[PBEsol] CaNi2P4 (Fddd), (010) surface, 6.9 Å film: surface energy = 1.11 J/m²
[vdW-DF-cx] Ag2B2SSe3(100) slab (#5), 4.5 Å film (remark: doubtful: it includes the strain energy of another functional's geometry): surface energy = 0.89 J/m²
[HSE06] YSeO3F (P21/c), (001) surface, 3.5 Å film: surface energy = 0.31 J/m²
[r2SCAN] Ni3B(100) slab (#82), 8.3 Å film: surface energy = 2.47 J/m²
[SevenNet-l3i5 (machine-learned potential)] Zr5GaSn2(101) slab (#140), 12.2 Å film: surface energy = 1.27 J/m²
[HSE06] FePt5Zn4 (P4/mmm), (110) surface, 7.9 Å film (remark: doubtful: it includes the strain energy of another functional's geometry): surface energy = 1.76 J/m²
[HSE06] YTi2Rh2(100) slab (#139), 6.3 Å film (remark: doubtful: it includes the strain energy of another functional's geometry): surface energy = 1.74 J/m²
[HSE06] LaO2(010) slab (#71), 13.2 Å film: surface energy = 0.55 J/m²
[PBEsol] Zn5SeTe4(010) slab (#8), 8.5 Å film: surface energy = 0.33 J/m²
[HSE06] Au5Cu4Ga2(001) slab (#12), 9.6 Å film (remark: doubtful: it includes the strain energy of another functional's geometry): surface energy = 0.92 J/m²
[EAM (force field)] Pt7Ag5(001) slab (#12), 6.9 Å film: surface energy = 2.22 J/m²
[r2SCAN] Ru4RhAl5(110) slab (#123), 8.4 Å film: surface energy = 2.40 J/m²